First-principles data

Compound; Case; Functional; Shortest interfacial O–Mo bond, adsorbate O to surface Mo [Å]; Intramolecular O–H bond length of the adsorbed species [Å]
adsorbed H₂O on Mo(110) with preadsorbed CO at 12.5 per nm²; 1.12 nm² cell; rev-vdW-DF2; 2.26; 1.00